{"formula": "Mg4ScLa", "sg": "No. 8", "xc": "DFT (r2SCAN)", "net spin moment [μB/atom]": 0.05}
{"formula": "Y2PdGe3", "sg": "Pmm2", "xc": "DFT (r2SCAN)", "ΔEf [eV atom⁻¹]": -0.85}
{"formula": "ScAuBaTe2Se", "sg": "No. 63", "xc": "r²SCAN+rVV10", "Ba 5p orbital occupancy per atom": 6.0, "band center ε_5p − E_VBM of occupied Ba states [eV]": -13.73, "Au 5d orbital occupancy per atom": 9.7, "band center ε_5d − E_VBM of occupied Au states [eV]": -4.34, "Sc 3d orbital occupancy per atom": 1.7, "band center ε_3d − E_VBM of occupied Sc states [eV]": -2.70}
{"formula": "Pd8SbAs2", "sg": "No. 12", "xc": "DFT (r2SCAN)", "As 4s orbital occupancy per atom": 1.6, "arsenic 4s band centre (filled states only, Fermi level at zero) [eV]": -12.44, "As 4p orbital occupancy per atom": 3.4, "arsenic 4p band centre (filled states only, Fermi level at zero) [eV]": -5.10}
{"formula": "GaIn4Ag15", "sg": "No. 123", "xc": "DFT (r2SCAN)", "Ag 4d contribution to N(EF) in states per eV per Ag atom": 0.044, "In 5s contribution to N(EF) in states per eV per In atom": 0.10, "In 5p contribution to N(EF) in states per eV per In atom": 0.52, "Ga 4s contribution to N(EF) in states per eV per Ga atom": 0.097, "Ga 4p contribution to N(EF) in states per eV per Ga atom": 0.58}
{"formula": "NpK2RbS4", "sg": "No. 10", "xc": "r²SCAN+rVV10 shifted to the HSE06 gap", "static refractive index n(0)": 2.23, "ε_inf": 4.98, "refractive index at 589 nm": 3.44, "long-wavelength birefringence": 0.325, "589 nm birefringence": 2.429, "photon energy at which the direct absorption coefficient reaches 1 μm⁻¹ [eV]": 2.01}
{"formula": "Cu4CrSe4", "sg": "I-42m", "xc": "DFT (r2SCAN)", "Cu 3d contribution to N(EF) in states per eV per Cu atom": 0.15, "Cr 3d contribution to N(EF) in states per eV per Cr atom": 1.05, "Se 4p contribution to N(EF) in states per eV per Se atom": 0.24}
{"formula": "Rh3MgB", "sg": "No. 194", "xc": "DFT (r2SCAN)", "Drude plasma frequency [eV]": 4.31, "RMS Fermi velocity [×10⁵ m/s]": 3.38, "ρλ [×10⁻¹⁶ Ω m²]": 9.92, "lowest free-carrier plasma energy [eV]": 4.08, "maximum plasma energy ħω_p [eV]": 4.74, "ρλ product along the best axis [×10⁻¹⁶ Ω m²]": 8.00}
{"formula": "In4AgSbSe8", "sg": "No. 160", "xc": "r²SCAN+rVV10", "bulk modulus B [GPa]": 60}
{"formula": "CaEu2(BO3)2", "sg": "C2/m", "xc": "DFT (r2SCAN)", "magnetization [T]": 1.19}
{"formula": "HgCdO2", "sg": "R-3m", "xc": "DFT (r2SCAN)", "elastic stiffness constant C11 [GPa]": 105, "elastic stiffness constant C12 [GPa]": 56.7, "elastic stiffness constant C13 [GPa]": 81.8, "elastic stiffness constant C33 [GPa]": 288, "elastic stiffness constant C44 [GPa]": -0.1, "elastic stiffness constant C14 [GPa]": 1.7}
{"formula": "Rh3YP2", "sg": "No. 12", "xc": "DFT (r2SCAN)", "mean Bader basin volume V_Bader of Y [Å³]": 14.0, "mean Bader basin volume V_Bader of Rh [Å³]": 16.1, "mean Bader basin volume V_Bader of P [Å³]": 14.9}